Simulation summary

tetradymite-type Bi2Te2Se [R-3m], -0.75% uniaxial strain along [1-100] by MACE-MPA-0+D3(BJ) (machine-learned potential) → elastic strain energy 0.235 meV per atom, tension-positive uniaxial stress -0.322 GPa
GeSiO4 [No. 113], biaxial ε_∥ = -0.8%, (001) plane by SCAN → elastic strain energy 2.120 meV per atom, mean in-plane stress (negative in compression) -4.238 GPa
NaCl-type SnTe, +1% axial strain in the [111] direction by GGA-PBEsol → elastic strain energy 0.357 meV per atom, tension-positive uniaxial stress 0.431 GPa
Au12Zn3Cu [No. 229], under biaxial strain of +2.4% in the (001) plane, other dimensions fixed by GGA-PBEsol → elastic strain energy 17.57 meV per atom, mean in-plane stress (negative in compression) 6.845 GPa
HfTi3C3Si [No. 160], [0001] axis strained by +1%, remaining dimensions unchanged by PET-OMAD-S (machine-learned potential) → elastic strain energy 1.280 meV per atom, tension-positive uniaxial stress 3.305 GPa
CdZn4O5 [No. 71], +1.5% axial strain in the [010] direction by GGA-PBEsol → elastic strain energy 0.905 meV per atom, tension-positive uniaxial stress 1.913 GPa
laitakarite (Bi4Se3), biaxial ε_∥ = -1%, (10-10) plane by GFN1-xTB (tight binding) → elastic strain energy 1.387 meV per atom, mean in-plane stress (negative in compression) -0.796 GPa
SiO2 [No. 14], biaxial ε_∥ = -2.25%, (100) plane by non-SCC DFTB (tight binding) → elastic strain energy 1.506 meV per atom, mean in-plane stress (negative in compression) -0.811 GPa
BaZnCd6 [No. 123], under biaxial strain of +2% in the (110) plane, other dimensions fixed by PET-MAD-S 1.6 (machine-learned potential) → elastic strain energy 5.975 meV per atom, mean in-plane stress (negative in compression) 1.753 GPa
C6FI2N3O6 [C2], +1% uniaxial strain along [001] by rVV10 → elastic strain energy 0.082 meV per atom, tension-positive uniaxial stress 0.053 GPa
FeCo3Zn4 [No. 123], biaxial ε_∥ = +1.5%, (001) plane by SevenNet-0 (machine-learned potential) → elastic strain energy 2.567 meV per atom, mean in-plane stress (negative in compression) 2.048 GPa
Hf3NbCN2 [No. 44], -1% axial strain in the [001] direction by PET-OMAD-S (machine-learned potential) → elastic strain energy 1.480 meV per atom, tension-positive uniaxial stress -3.797 GPa
Ge2STe [R3m], -0.75% biaxial strain in the (0001) plane by optB88-vdW → elastic strain energy 0.776 meV per atom, mean in-plane stress (negative in compression) -0.643 GPa
Mg3Al2SiO8 [No. 8], biaxial ε_∥ = -0.5%, (010) plane by r²SCAN → elastic strain energy 0.555 meV per atom, mean in-plane stress (negative in compression) -1.481 GPa
Pb2CdSn2S5 [R-3m], -0.5% biaxial strain in the (0001) plane by PET-OMat-S (machine-learned potential) → elastic strain energy 0.283 meV per atom, mean in-plane stress (negative in compression) -0.364 GPa
In2Al5P5Sb2 [No. 160], -1.5% axial strain in the [11-20] direction by r²SCAN → elastic strain energy 1.857 meV per atom, tension-positive uniaxial stress -1.624 GPa
W2Co2NiRh [C2], +1.6% biaxial strain in the (001) plane by r²SCAN (remark: doubtful) → elastic strain energy 10.66 meV per atom
SrCu6F8 [No. 148], biaxial ε_∥ = +0.75%, (0001) plane by r²SCAN → elastic strain energy 0.188 meV per atom, mean in-plane stress (negative in compression) 0.563 GPa
CuTi4Al5 [No. 123], sheared by +0.75% between the [001] and [110] axes by EAM (force field) → elastic strain energy 0.092 meV per atom, shear stress 0.233 GPa
epsilon-FeSi [P213], -1.5% uniaxial strain along [110] by GGA-PBEsol → elastic strain energy 3.063 meV per atom, tension-positive uniaxial stress -5.919 GPa
Cu2TiSe2Te [No. 44], biaxial ε_∥ = +1.5%, (001) plane by SevenNet-0 (machine-learned potential) → elastic strain energy 1.054 meV per atom, mean in-plane stress (negative in compression) 0.467 GPa
HgGa4As4Se [No. 160], +3.6% axial strain in the [1-100] direction by GGA-PBEsol → elastic strain energy 8.330 meV per atom, tension-positive uniaxial stress 3.205 GPa
HfNiGa [No. 189], biaxial ε_∥ = -3%, (0001) plane by PET-OMat-S (machine-learned potential) → elastic strain energy 8.315 meV per atom, mean in-plane stress (negative in compression) -2.651 GPa
Ga6AlN2As5 [No. 8], [010] axis strained by -3.6%, remaining dimensions unchanged by r²SCAN → elastic strain energy 13.84 meV per atom, tension-positive uniaxial stress -6.762 GPa